Computed values

Task: estimate the r2SCAN+rVV10 result for the band of the Al-O stretch of OH bonded to Al and In (mixed with the Al-O stretch of OH bonded to Al and Zn; one mode per cell) at the reacting site after the step O-AlCl2* + H2O → O-AlCl(OH)* + HCl (earlier: AlCl3 monomer binds at O-H and loses Cl as HCl) on amorphous InGaZnO$_4$ slab bearing 6.9 OH per square nanometer of surface (1.2 nm² cell) (remark: one small patch, and a learned potential made the glass; noisy force constants; the product may have lower forms).
Answer: Cartesian force constant between the bond's two atoms (along the bond) 12.2 eV/Å² and share of the named motion in the band 45 %